Computed values

Formula & Symmetry & Case & Theory & Result \\
\hline
cubic diamond (C) & - & substitutional Ag dopant, charge -2, spin 1/2, about Cs symmetry, nucleus: C with 4 C at 1.49 to 1.56 Å, 1.49 Å from the atom with the most spin, mean of 3 alike & hybrid DFT (HSE06) & isotropic HFCC for ¹³C -18.7 MHz; b(¹³C) (where A∥ = a + 2b) -0.53 MHz; spin density integrated over the atom's Voronoi cell -0.004 electrons; spin-up minus spin-down s occupation in the atom's PAW sphere -0.003 electrons; p contribution to the site's PAW-sphere spin magnetisation -0.012 electrons \\
3C-SiC & F-43m & Zn on Si's site, 3C polytype, charge +1, spin 3/2, about Td symmetry, nucleus: C with 4 Si at 1.89 Å, 2.95 Å from the atom with the most spin, mean of 12 alike & PBEsol on HSE06 geometries & isotropic HFCC for ¹³C 2.35 MHz; b(¹³C) (where A∥ = a + 2b) 1.80 MHz; spin density integrated over the atom's Voronoi cell 0.051 electrons \\